Crystal	System	Theory	Remark	Zr 3d5/2 core ionization energy (relative to the vacuum level of the surface with no adsorbate, calibrated using one experimental peak) [eV]
bare ($\bar{1}$11) surface of monoclinic ZrO$_{2}$	surface Zr atom (bonded to 6 O, and to F of the adsorbate; 1.6 Å below the adsorbate-free surface's top heavy atom; one of 2 alike) beside reacted ClF3 (split into ClF (on O and Zr) and 2 × F (on Zr)), 0.75 nm⁻² coverage	PBEsol ΔSCF on r2SCAN+rVV10 geometries	its lab check passed, but had no case like this; its calibration, in a metal, may not carry over; other products may be lower; less sure for a transition metal in a compound	186.47